DFT results

At the HISS level, C on the Si site in quartz (SiO2) in P3_221 (M_tot = 1 μ_B at q = +1, M_tot = 0 μ_B at q = 0) (remark: one vibration describes it poorly; from an extrapolated curve; such values missed their lab check) shows an electron–phonon coupling strength (Huang–Rhys factor) in charge state +1, from the geometry of charge state 0 of 87. According to DD-r²SCAN, Au at an interstitial site in monoclinic HfO2 in P2_1/c (M_tot = 1 μ_B at q = +2, M_tot = 0 μ_B at q = +1) (remark: one charge is never the lowest (negative U); one vibration describes it poorly; such values missed their lab check) has an electron–phonon coupling strength (Huang–Rhys factor) in charge state +2, from the geometry of charge state +1 of 130, an effective mode energy in charge state +2, one-dimensional +2/+1 configuration coordinate of 12 meV, an electron–phonon coupling strength (Huang–Rhys factor) in charge state +1, from the geometry of charge state +2 of 120, an effective mode energy in charge state +1, one-dimensional +2/+1 configuration coordinate of 12 meV and an emission linewidth at 0 K for electron capture by the +2 charge state of 0.39 eV. At the DFT-r2SCAN level, interstitial Au in diamond cubic Si in Fd-3m (net spin 0 μB at charge +1 and 1 μB at charge 0) (remark: one charge is never the lowest (negative U); one vibration describes it poorly; such values missed their lab check) shows an electron–phonon coupling strength (Huang–Rhys factor) in charge state +1, from the geometry of charge state 0 of 28, an effective mode energy in charge state +1, one-dimensional +1/0 configuration coordinate of 6 meV and an effective mode energy in charge state 0, one-dimensional +1/0 configuration coordinate of 8 meV. At the HISS level, a Zr vacancy in m-ZrO2 (M_tot = 0 μ_B at q = 0, M_tot = 1 μ_B at q = -1) (remark: a lower electronic state was found; one vibration describes it poorly; from an extrapolated curve; such values missed their lab check) shows an electron–phonon coupling strength (Huang–Rhys factor) in charge state -1, from the geometry of charge state 0 of 140. At the DD-r²SCAN level, Hf on Al's site in alpha-Al2O3 in R-3c (net spin 1 μB at charge 0 and 0 μB at charge -1) (remark: a lower electronic state was found; one vibration describes it poorly; such values missed their lab check) shows an electron–phonon coupling strength (Huang–Rhys factor) in charge state 0, from the geometry of charge state -1 of 52, an effective mode energy in charge state 0, one-dimensional 0/-1 configuration coordinate of 45 meV, an electron–phonon coupling strength (Huang–Rhys factor) in charge state -1, from the geometry of charge state 0 of 40, an effective mode energy in charge state -1, one-dimensional 0/-1 configuration coordinate of 49 meV and a photoluminescence linewidth at 0 K for recombination of a valence-band hole with the defect in charge state -1 of 0.66 eV. At the DFT-HSE06 level, Mn on the La site in hexagonal La2O3 in P-3m1 (M_tot = 4 μ_B at q = 0, M_tot = 5 μ_B at q = -1) (remark: a lower electronic state was found; one vibration describes it poorly; such values missed their lab check) shows an electron–phonon coupling strength (Huang–Rhys factor) in charge state 0, from the geometry of charge state -1 of 49, an effective mode energy in charge state 0, one-dimensional 0/-1 configuration coordinate of 36 meV, an electron–phonon coupling strength (Huang–Rhys factor) in charge state -1, from the geometry of charge state 0 of 93 and an effective mode energy in charge state -1, one-dimensional 0/-1 configuration coordinate of 25 meV. At the DD-r²SCAN level, H at an interstitial site in wurtzite AlN in P6_3mc (M_tot = 0 μ_B at q = +1, M_tot = 1 μ_B at q = 0, metastable state at q = +1) (remark: one charge is never the lowest (negative U); one vibration describes it poorly; such values missed their lab check) shows an electron–phonon coupling strength (Huang–Rhys factor) in charge state +1, from the geometry of charge state 0 of 17, an effective mode energy in charge state +1, one-dimensional +1/0 configuration coordinate of 233 meV and an effective mode energy in charge state 0, one-dimensional +1/0 configuration coordinate of 71 meV. At the DFT-r2SCAN level, C at an interstitial site in β-Si3N4 in P6_3/m (M_tot = 1 μ_B at q = +1, M_tot = 2 μ_B at q = 0, metastable state at q = +1) (remark: a lower electronic state was found; one vibration describes it poorly; from an extrapolated curve; such values missed their lab check) shows an electron–phonon coupling strength (Huang–Rhys factor) in charge state +1, from the geometry of charge state 0 of 16. According to DD-r²SCAN, S on the O site in monoclinic InGaZnO4 in P2/m (cation-ordered structure, O site coordinated by 2 Ga + 2 Zn, average distance 2.03 Å, total magnetic moment 0 μB for q = +2 and 1 μB for q = +1, metastable configuration for q = +2) (remark: one charge is never the lowest (negative U); a lower electronic state was found; one vibration describes it poorly; such values missed their lab check) has an electron–phonon coupling strength (Huang–Rhys factor) in charge state +2, from the geometry of charge state +1 of 49, an effective mode energy in charge state +2, one-dimensional +2/+1 configuration coordinate of 38 meV and an effective mode energy in charge state +1, one-dimensional +2/+1 configuration coordinate of 22 meV. According to DFT-r2SCAN, Rh at an interstitial site in wurtzite GaN (M_tot = 2 μ_B at q = +1, M_tot = 1 μ_B at q = 0) (remark: one vibration describes it poorly; from an extrapolated curve; such values missed their lab check) has an electron–phonon coupling strength (Huang–Rhys factor) in charge state 0, from the geometry of charge state +1 of 99. According to HISS, a Hf vacancy in hafnon (HfSiO4) (M_tot = 0 μ_B at q = -2, M_tot = 1 μ_B at q = -3) (remark: a lower electronic state was found; one charge is never the lowest (negative U); one vibration describes it poorly; such values missed their lab check) has an electron–phonon coupling strength (Huang–Rhys factor) in charge state -2, from the geometry of charge state -3 of 34, an effective mode energy in charge state -2, one-dimensional -2/-3 configuration coordinate of 104 meV, an electron–phonon coupling strength (Huang–Rhys factor) in charge state -3, from the geometry of charge state -2 of 150 and an effective mode energy in charge state -3, one-dimensional -2/-3 configuration coordinate of 34 meV. According to DD-r²SCAN, P on the Si site complexed with H at an interstitial site in 4H-SiC (at the h site of Si, total magnetic moment 0 μ_B for q = +2 and 1 μ_B for q = +1, metastable configuration for q = +2) (remark: one charge is never the lowest (negative U); the pair isn't bound at some charges; one vibration describes it poorly; from an extrapolated curve; such values missed their lab check) has an electron–phonon coupling strength (Huang–Rhys factor) in charge state +1, from the geometry of charge state +2 of 16. According to HISS, a vacancy of As in zinc-blende GaAs in F-43m (net spin 1 μB at charge 0 and 0 μB at charge -1) (remark: one charge is never the lowest (negative U); one vibration describes it poorly; such values missed their lab check) has an electron–phonon coupling strength (Huang–Rhys factor) in charge state 0, from the geometry of charge state -1 of 64, an effective mode energy in charge state 0, one-dimensional 0/-1 configuration coordinate of 10 meV, an electron–phonon coupling strength (Huang–Rhys factor) in charge state -1, from the geometry of charge state 0 of 49, an effective mode energy in charge state -1, one-dimensional 0/-1 configuration coordinate of 14 meV and a photoluminescence linewidth at 0 K for recombination of a valence-band hole with the defect in charge state -1 of 0.10 eV. At the HISS level, a Si vacancy complexed with F at an interstitial site in zinc-blende Si0.5Ge0.5 in F-43m (ordered alloy, total magnetic moment 0 μB for q = +1 and 1 μB for q = 0) (remark: the same atoms are lower as another defect; one vibration describes it poorly; such values missed their lab check) shows an electron–phonon coupling strength (Huang–Rhys factor) in charge state +1, from the geometry of charge state 0 of 9.5, an effective mode energy in charge state +1, one-dimensional +1/0 configuration coordinate of 10 meV, an electron–phonon coupling strength (Huang–Rhys factor) in charge state 0, from the geometry of charge state +1 of 26, an effective mode energy in charge state 0, one-dimensional +1/0 configuration coordinate of 11 meV and an emission linewidth at 0 K for electron capture by the +1 charge state of 0.13 eV. At the HISS level, C at an interstitial site in beta-Ga2O3 in C2/m (M_tot = 0 μ_B at q = 0, M_tot = 1 μ_B at q = -1, metastable state at q = 0) (remark: a lower electronic state was found; one vibration describes it poorly; from an extrapolated curve; such values missed their lab check) shows an electron–phonon coupling strength (Huang–Rhys factor) in charge state -1, from the geometry of charge state 0 of 83. According to HISS, S on the O site in bixbyite In2O3 in Ia-3 (M_tot = 0 μ_B at q = +6, M_tot = 1 μ_B at q = +5) (remark: it has rearranged away from the named sites; the same atoms are lower as another defect; one charge is never the lowest (negative U); an unsure charge correction; one vibration describes it poorly; such values missed their lab check) has an electron–phonon coupling strength (Huang–Rhys factor) in charge state +6, from the geometry of charge state +5 of 52, an effective mode energy in charge state +6, one-dimensional +6/+5 configuration coordinate of 73 meV and an effective mode energy in charge state +5, one-dimensional +6/+5 configuration coordinate of 30 meV.